DFT results

Within HSE06 + one-dimensional multiphonon theory, a pair made of N substituting for O and Ta substituting for Hf in monoclinic hafnium oxide (#14) (O site with Hf coordination number 3 and average bond distance 2.08 Å, supercell moment 1 μB for charge +3, 0 μB for charge +2, metastable atomic arrangement for charge +3) (remark: one charge is never the lowest (negative U); the pair isn't bound at some charges; the host also self-traps holes; the repulsion is overstated; such values missed their lab check badly, and real capture can be far faster) is found to have a direct multiphonon capture cross-section at 300 K (hole capture at charge +2) of 4e-20 cm², a direct multiphonon capture cross-section at 150 K (hole capture at charge +2) of 1.2e-21 cm², a direct multiphonon capture cross-section at 450 K (hole capture at charge +2) of 1.8e-19 cm², a direct multiphonon capture coefficient at 300 K (hole capture at charge +2) of 2.6e-13 cm³/s and an activation energy of the capture cross-section near 300 K (hole capture at charge +2) of 0.11 eV.
A pair made of C substituting for Al and a vacancy on the O sublattice in alpha-alumina (#167) (total magnetic moment 0 μB for q = +3 and 1 μB for q = +2, metastable configuration at q = +3) was studied in HISS + one-dimensional multiphonon theory with HSE06 coupling (remark: one charge is never the lowest (negative U); from an extrapolated curve; other routes probably dominate; such values missed their lab check badly, and real capture can be far faster), where its direct multiphonon capture cross-section at 300 K (electron capture at charge +3) equals 1.2e-22 cm².